As1 Cl1 Ga1 [P-3m1] was studied in DD-r2SCANH with spin-orbit coupling, where its excess of the smallest direct bandgap over the fundamental bandgap at the DD-r2SCANH level equals 0.00 eV.

Ac2 Br5 Cl1 [Amm2] was studied in DD-r2SCANH with spin-orbit coupling, where its excess of the smallest direct bandgap over the fundamental bandgap at the DD-r2SCANH level equals 0.31 eV.

Within DD-r2SCANH with spin-orbit coupling, Ag1 S2 Sc1 [P-421m] is found to have an excess of the smallest direct bandgap over the fundamental bandgap at the DD-r2SCANH level of 0.00 eV.

delafossite CuRhO2 [R-3m] was studied in DD-r2SCANH with spin-orbit coupling, where its excess of the smallest direct bandgap over the fundamental bandgap at the DD-r2SCANH level equals 0.64 eV.

Within DD-r2SCANH with spin-orbit coupling, H1 Na1 Te1 [P21/m] is found to have an excess of the smallest direct bandgap over the fundamental bandgap at the DD-r2SCANH level of 0.29 eV.

Br4 I1 K1 [I4/mcm] was studied in DD-r2SCANH with spin-orbit coupling, where its excess of the smallest direct bandgap over the fundamental bandgap at the DD-r2SCANH level equals 0.03 eV.

Ca5P3H [P63/mcm] was studied in DD-r2SCANH, where its excess of the smallest direct bandgap over the fundamental bandgap at the DD-r2SCANH level equals 0.12 eV.

RbCuSe [Cmcm] was studied in DD-r2SCANH with spin-orbit coupling, where its excess of the smallest direct bandgap over the fundamental bandgap at the DD-r2SCANH level equals 0.04 eV.